Q: What does PBEsol give for Sc_Y in SnYLa2N (P2/m) (1/6 substitution)?
A: The electronic density of states near the Fermi level (within about 0.4 eV) is 0.719 states/eV per atom.